DFT results

Cd$_2$TiSnO$_6$ (R3, No. 146) | MACE-MPA-0 (machine-learned potential) | Hill shear modulus: 39.30 GPa | Young's modulus E in the Hill approximation: 107.5 GPa | max. Γ phonon freq. (computed cell): 621.2 cm⁻¹ | E$_{mix}$ (ref. CdSnO$_3$ and CdTiO$_3$, both R-3): 29.11 meV atom⁻¹ | Poisson's ratio (Voigt–Reuss–Hill average): 0.367 | polycrystalline longitudinal sound velocity: 5.469 km s⁻¹
BiSbSeTe$_2$ (R3m, No. 160) | PBE+D3(BJ) | Hill shear modulus: 24.56 GPa | Young's modulus E in the Hill approximation: 60.91 GPa | elastic modulus C$_{11}$: 82.84 GPa | elastic modulus C$_{12}$: 20.02 GPa | elastic modulus C$_{13}$: 26.38 GPa | elastic modulus C$_{33}$: 48.29 GPa
Ga2AlPAs2 (Cm) | SevenNet-l3i5 (machine-learned potential) | Hill shear modulus: 32.96 GPa | Young's modulus E in the Hill approximation: 84.95 GPa | Poisson's ratio (Voigt–Reuss–Hill average): 0.289 | estimated Vickers hardness (empirical correlation): 4.978 GPa | polycrystalline longitudinal sound velocity: 5.109 km s⁻¹ | transverse sound velocity v$_t$ of the polycrystalline aggregate: 2.785 km s⁻¹
Hg$_2$ZnS$_3$ (Imm2, No. 44) | PBE | Hill shear modulus: 20.14 GPa | Young's modulus E in the Hill approximation: 53.94 GPa | max. Γ phonon freq. (computed cell): 289.9 cm⁻¹ | Poisson's ratio (Voigt–Reuss–Hill average): 0.339 | polycrystalline longitudinal sound velocity: 3.599 km s⁻¹ | transverse sound velocity v$_t$ of the polycrystalline aggregate: 1.776 km s⁻¹
HfNb$_2$VO$_8$ (P2/m, No. 10) | PET-OMat-S (machine-learned potential) | Hill shear modulus: 76.16 GPa | Young's modulus E in the Hill approximation: 199.7 GPa | max. Γ phonon freq. (computed cell): 755.2 cm⁻¹ | Poisson's ratio (Voigt–Reuss–Hill average): 0.311 | polycrystalline longitudinal sound velocity: 6.742 km s⁻¹ | transverse sound velocity v$_t$ of the polycrystalline aggregate: 3.528 km s⁻¹
ordered KAl$_{0.5}$In$_{0.5}$Te$_2$ (I-42m, No. 121) | PET-OMat-S+D3(BJ) (machine-learned potential) | Hill shear modulus: 12.48 GPa | Young's modulus E in the Hill approximation: 31.34 GPa | max. Γ phonon freq. (computed cell): 297.4 cm⁻¹ | E$_{mix}$ (ref. KAlTe$_2$ and KInTe$_2$, both I4/mcm): 2.357 meV atom⁻¹ | Poisson's ratio (Voigt–Reuss–Hill average): 0.256 | polycrystalline longitudinal sound velocity: 2.847 km s⁻¹
ordered MgHf$_{0.5}$Zr$_{0.5}$O$_3$ (R3, No. 146) | PBE | Hill shear modulus: 72.82 GPa | Young's modulus E in the Hill approximation: 187.5 GPa | max. Γ phonon freq. (computed cell): 651.5 cm⁻¹ | E$_{mix}$ (ref. MgHfO$_3$ and MgZrO$_3$, both R-3): 0.183 meV atom⁻¹ | Poisson's ratio (Voigt–Reuss–Hill average): 0.287 | polycrystalline longitudinal sound velocity: 6.461 km s⁻¹
bcc Ba | PET-MAD-S 1.6 (machine-learned potential) | Hill shear modulus: 6.53 GPa | Young's modulus E in the Hill approximation: 15.68 GPa | elastic modulus C$_{11}$: 14.10 GPa | elastic modulus C$_{12}$: 6.02 GPa | elastic modulus C$_{44}$: 9.02 GPa | Poisson's ratio (Voigt–Reuss–Hill average): 0.200; vs experiment: shear modulus = 5 GPa, Young's modulus = 13 GPa (bcc), C11 = 12.6 GPa (single crystal), C12 = 8 GPa (single crystal), C44 = 9.5 GPa (single crystal), Poisson's ratio = 0.28 (bcc, polycrystal, derived from measured elastic moduli)
ScAl$_4$InN$_6$ (C2/m, No. 12) | PET-MAD-S 1.6 (machine-learned potential) | Hill shear modulus: 164.3 GPa | Young's modulus E in the Hill approximation: 400.1 GPa | max. Γ phonon freq. (computed cell): 746.4 cm⁻¹ | E$_{mix}$ (ref. Sc$_5$InN$_6$ and Al$_5$InN$_6$, both C2/m): 26.58 meV atom⁻¹ | Poisson's ratio (Voigt–Reuss–Hill average): 0.218 | polycrystalline longitudinal sound velocity: 9.443 km s⁻¹
CsSc$_3$Au$_2$Te$_6$ (C2/m, No. 12) | PET-OMat-S (machine-learned potential) | Hill shear modulus: 15.10 GPa | Young's modulus E in the Hill approximation: 39.01 GPa | Poisson's ratio (Voigt–Reuss–Hill average): 0.292 | polycrystalline longitudinal sound velocity: 2.871 km s⁻¹ | transverse sound velocity v$_t$ of the polycrystalline aggregate: 1.556 km s⁻¹ | Debye temperature from elastic constants: 163.4 K
ZrMoTe$_8$ (P422, No. 89) | PET-OMAD-S (machine-learned potential) | Hill shear modulus: 16.57 GPa | Young's modulus E in the Hill approximation: 42.97 GPa | elastic modulus C$_{11}$: 83.62 GPa | elastic modulus C$_{12}$: 10.71 GPa | elastic modulus C$_{13}$: 11.25 GPa | elastic modulus C$_{33}$: 82.76 GPa
RuCuAl$_4$ (I422, No. 97) | PET-OMat-S (machine-learned potential) (remark: doubtful: the cell is unstable against strain in DFT) | Hill shear modulus: 31.13 GPa | Young's modulus E in the Hill approximation: 82.16 GPa | elastic modulus C$_{11}$: 114.1 GPa | elastic modulus C$_{12}$: 105.4 GPa | elastic modulus C$_{13}$: 24.71 GPa | elastic modulus C$_{33}$: 149.8 GPa
Mo2WSn6 (C222) | PBE | Hill shear modulus: 70.01 GPa | Young's modulus E in the Hill approximation: 177.1 GPa | max. Γ phonon freq. (computed cell): 205.3 cm⁻¹ | E$_{mix}$ (ref. MoSn$_2$ and WSn$_2$, both P6222): -2.812 meV atom⁻¹ | Poisson's ratio (Voigt–Reuss–Hill average): 0.265 | polycrystalline longitudinal sound velocity: 4.657 km s⁻¹
GeZrO$_4$ (P4/nbm, No. 125) | SevenNet-0 (machine-learned potential) | Hill shear modulus: 70.28 GPa | Young's modulus E in the Hill approximation: 190.8 GPa | max. Γ phonon freq. (computed cell): 758.6 cm⁻¹ | Poisson's ratio (Voigt–Reuss–Hill average): 0.358 | polycrystalline longitudinal sound velocity: 7.347 km s⁻¹ | transverse sound velocity v$_t$ of the polycrystalline aggregate: 3.459 km s⁻¹
Al4PSb2As (Cm) | PET-MAD-S 1.6 (machine-learned potential) | Hill shear modulus: 34.91 GPa | Young's modulus E in the Hill approximation: 87.84 GPa | max. Γ phonon freq. (computed cell): 391.5 cm⁻¹ | E$_{mix}$ (ref. Al$_4$PAs$_3$ and Al$_4$PSb$_3$, both Cm): 10.96 meV atom⁻¹ | Poisson's ratio (Voigt–Reuss–Hill average): 0.258 | estimated Vickers hardness (empirical correlation): 5.271 GPa
Hf$_4$CN$_3$ (Pm-3m, No. 221) | SevenNet-0 (machine-learned potential) | Hill shear modulus: 111.1 GPa | Young's modulus E in the Hill approximation: 291.4 GPa | E$_{mix}$ (ref. HfC and HfN, both Fm-3m): -42.30 meV atom⁻¹ | Poisson's ratio (Voigt–Reuss–Hill average): 0.312 | polycrystalline longitudinal sound velocity: 5.501 km s⁻¹ | transverse sound velocity v$_t$ of the polycrystalline aggregate: 2.877 km s⁻¹
ordered Mg$_{0.2}$Zn$_{0.8}$S$_{0.6}$Se$_{0.4}$ (R3m, No. 160) | PBE | Hill shear modulus: 26.89 GPa | Young's modulus E in the Hill approximation: 70.41 GPa | elastic modulus C$_{11}$: 100.6 GPa | elastic modulus C$_{12}$: 46.77 GPa
In3Ga2 (I4/mmm) | PET-OMat-S (machine-learned potential) | Hill shear modulus: 6.98 GPa | Young's modulus E in the Hill approximation: 19.68 GPa | elastic modulus C$_{11}$: 47.23 GPa | elastic modulus C$_{12}$: 28.55 GPa | elastic modulus C$_{13}$: 33.52 GPa | elastic modulus C$_{33}$: 45.99 GPa
Al$_3$As$_2$PO$_{12}$ (C2, No. 5) | MACE-MPA-0 (machine-learned potential) | Hill shear modulus: 27.99 GPa | Young's modulus E in the Hill approximation: 62.35 GPa | max. Γ phonon freq. (computed cell): 1147 cm⁻¹ | E$_{mix}$ (ref. AlAsO$_4$ and AlPO$_4$, both P3121): -0.028 meV atom⁻¹ | Poisson's ratio (Voigt–Reuss–Hill average): 0.114 | polycrystalline longitudinal sound velocity: 4.721 km s⁻¹
Y$_2$LaScSi$_4$O$_{14}$ (C2, No. 5) | MACE-MPA-0 (machine-learned potential) | Hill shear modulus: 48.55 GPa | Young's modulus E in the Hill approximation: 129.2 GPa | max. Γ phonon freq. (computed cell): 1020 cm⁻¹ | E$_{mix}$ (ref. YScSi$_2$O$_7$ and YLaSi$_2$O$_7$, both C2): 18.67 meV atom⁻¹ | Poisson's ratio (Voigt–Reuss–Hill average): 0.331 | polycrystalline longitudinal sound velocity: 6.986 km s⁻¹
ordered Si$_{1.5}$Ge$_{0.5}$C (Imm2, No. 44) | MACE-MPA-0 (machine-learned potential) | Hill shear modulus: 68.91 GPa | Young's modulus E in the Hill approximation: 179.8 GPa | Poisson's ratio (Voigt–Reuss–Hill average): 0.305 | estimated Vickers hardness (empirical correlation): 10.40 GPa | polycrystalline longitudinal sound velocity: 8.073 km s⁻¹ | transverse sound velocity v$_t$ of the polycrystalline aggregate: 4.276 km s⁻¹
Ge$_5$Si$_7$ (Cm, No. 8) | PET-OMat-S (machine-learned potential) | Hill shear modulus: 54.53 GPa | Young's modulus E in the Hill approximation: 131.1 GPa | Poisson's ratio (Voigt–Reuss–Hill average): 0.202 | estimated Vickers hardness (empirical correlation): 8.234 GPa
FeNiSi2 (P21) | PET-OMat-S (machine-learned potential) | Hill shear modulus: 109.6 GPa | Young's modulus E in the Hill approximation: 279.4 GPa | Poisson's ratio (Voigt–Reuss–Hill average): 0.274 | polycrystalline longitudinal sound velocity: 7.410 km s⁻¹ | transverse sound velocity v$_t$ of the polycrystalline aggregate: 4.133 km s⁻¹ | Debye temperature from elastic constants: 615.3 K
ordered Na$_{0.5}$Li$_{0.5}$AlO$_2$ (C222$_1$, No. 20) | SevenNet-0 (machine-learned potential) | Hill shear modulus: 41.51 GPa | Young's modulus E in the Hill approximation: 106.2 GPa | max. Γ phonon freq. (computed cell): 840.0 cm⁻¹ | E$_{mix}$ (ref. LiAlO$_2$ and NaAlO$_2$, both P41212): 19.11 meV atom⁻¹ | Poisson's ratio (Voigt–Reuss–Hill average): 0.279 | polycrystalline longitudinal sound velocity: 7.258 km s⁻¹
LiCuCl$_2$ (P3m1, No. 156) | PET-OMat-S+D3(BJ) (machine-learned potential) | Hill shear modulus: 7.79 GPa | Young's modulus E in the Hill approximation: 22.05 GPa | elastic modulus C$_{11}$: 58.34 GPa | elastic modulus C$_{12}$: 46.29 GPa | elastic modulus C$_{13}$: 29.73 GPa | elastic modulus C$_{33}$: 65.79 GPa
ordered W$_{0.25}$Mo$_{0.75}$N (P-6m2, No. 187) | PET-OMat-S (machine-learned potential) | Hill shear modulus: 209.2 GPa | Young's modulus E in the Hill approximation: 524.2 GPa | elastic modulus C$_{11}$: 602.2 GPa | elastic modulus C$_{12}$: 226.9 GPa | elastic modulus C$_{13}$: 201.6 GPa | elastic modulus C$_{33}$: 727.2 GPa
ordered RuGe$_{0.5}$Si$_{0.5}$ (P2$_1$, No. 4) | PBE | Hill shear modulus: 89.57 GPa | Young's modulus E in the Hill approximation: 231.9 GPa | Poisson's ratio (Voigt–Reuss–Hill average): 0.295 | polycrystalline longitudinal sound velocity: 5.843 km s⁻¹ | transverse sound velocity v$_t$ of the polycrystalline aggregate: 3.154 km s⁻¹ | Debye temperature from elastic constants: 435.2 K
ordered Cd$_{0.5}$Hg$_{0.5}$Se (P-4m2, No. 115) | WC | Hill shear modulus: 11.82 GPa | Young's modulus E in the Hill approximation: 33.04 GPa | E$_{mix}$ (ref. HgSe and CdSe, both F-43m): 5.093 meV atom⁻¹ | Poisson's ratio (Voigt–Reuss–Hill average): 0.398 | polycrystalline longitudinal sound velocity: 3.207 km s⁻¹ | transverse sound velocity v$_t$ of the polycrystalline aggregate: 1.321 km s⁻¹
MgGeN2 (R3m) | PET-MAD-S 1.6 (machine-learned potential) | Hill shear modulus: 82.21 GPa | Young's modulus E in the Hill approximation: 205.4 GPa | elastic modulus C$_{11}$: 273.8 GPa | elastic modulus C$_{12}$: 85.18 GPa | elastic modulus C$_{13}$: 47.22 GPa | elastic modulus C$_{33}$: 323.9 GPa
Y$_3$TiCd$_5$Si$_6$ (P31m, No. 157) | PET-OMat-S (machine-learned potential) | Hill shear modulus: 36.63 GPa | Young's modulus E in the Hill approximation: 93.35 GPa | max. Γ phonon freq. (computed cell): 328.8 cm⁻¹ | E$_{mix}$ (ref. YTi$_2$Si$_2$ and YCd$_2$Si$_2$, both P-3m1): -37.76 meV atom⁻¹
AlIn2GaP4 (Pm) | GFN1-xTB (tight binding) | Hill shear modulus: 31.37 GPa | Young's modulus E in the Hill approximation: 82.17 GPa | Poisson's ratio (Voigt–Reuss–Hill average): 0.310 | estimated Vickers hardness (empirical correlation): 4.737 GPa | polycrystalline longitudinal sound velocity: 5.387 km s⁻¹ | transverse sound velocity v$_t$ of the polycrystalline aggregate: 2.829 km s⁻¹
ordered Ga$_{0.5}$Al$_{0.5}$BN$_2$ (Cm, No. 8) | PET-OMat-S+D3(BJ) (machine-learned potential) | Hill shear modulus: 162.4 GPa | Young's modulus E in the Hill approximation: 400.5 GPa